Simulation summary

MgGa5 (010) surface (C2/m, no. 12), 8.0-Å-thick slab | TASK | N(E) within ~0.2 eV of EF 0.323 states/eV per atom